According to HISS, Pt substituting for Cu in Sc4AgCu2Zn (R-3m) (1 in 8) has a density of states within about 0.4 eV of the Fermi energy of 0.523 states/eV per atom.